First-principles data

ωB97M-V//ωB97X-D3(BJ) gives the gas-phase dissociative ionization e⁻ + Hdmap → CH2NMe2⁺ + CH3CHOH + 2 e⁻ (parent molecule: 1-dimethylamino-2-propanol) a thermochemical threshold energy at 0 K of 8.85 eV.

CCSD(T)//ωB97X-D3(BJ) predicts that the gas-phase dissociative ionization e⁻ + Si(nPr)F2 → SiF2 + nPr⁺ (rearranged) + 2 e⁻ (remark: not checked against measurements) has a thermochemical threshold energy at 0 K of 8.89 eV.

ωB97M-V//ωB97X-D3(BJ) gives the gas-phase ion-pair formation e⁻ + Ta(CH2Ph)Cl4 → Ta(CH2Ph)Cl3⁺ + Cl⁻ + e⁻ (remark: not checked against measurements) a thermochemical threshold energy at 0 K of 6.51 eV.

ωB97M-V//ωB97X-D3(BJ) predicts that the gas-phase dissociative electron attachment e⁻ + SnMe2(CF3) → SnMe2 + CF3⁻ (remark: not checked against measurements) has a thermochemical threshold energy at 0 K of -0.06 eV.